Computed values

DFT (PBEsol) predicts that P_Mn⁰ in a sheet of MnPS3 (30-atom host supercell) (remark: not the ground state) has a WF of 4.54 eV.